| Compound | Symmetry | Method | Remark | E_form [eV per atom] |
|---|---|---|---|---|
| BaAgF6 | C2/m | PET-MAD-S 1.6 (machine-learned potential) | - | -2.25 |
| Cd₂SSe | Cccm, orthorhombic | PBEsol | doubtful: it relaxed to a cell whose proportions differ from the given one's by over 8% | -0.49 |
| YLuAl₂O₆ | P3̄m1, trigonal | HSE06 | - | -3.42 |
| TaReGe | P6̄2m, hexagonal | r2SCAN | - | -0.20 |
| Fe₃Pt | P4/mmm, tetragonal | RPA@PBEsol | doubtful: it includes the strain energy of another functional's geometry | -0.16 |
| Mn₄IrRhSi₂ | P4̄m2, tetragonal | PBEsol | - | -0.42 |
| HfTa₂Se₄ | C2/m, monoclinic | SCAN | doubtful: it includes the strain energy of another functional's geometry | -0.91 |
| LaYTa₂O₈ | P2, monoclinic | LDA | doubtful: it includes the strain energy of another functional's geometry | -3.60 |
| In7GaAs4Bi4 | Pm | PET-OMAD-S (machine-learned potential) | - | -0.03 |
| CuAg₅Sn₂ | Pm, monoclinic | PBEsol | - | -0.02 |
| Na₂LaYTe₄ | P2/m, monoclinic | BLYP | doubtful: it includes the strain energy of another functional's geometry | -1.50 |
| PtGe4 | P3121 | LDA | doubtful: it includes the strain energy of another functional's geometry | -0.15 |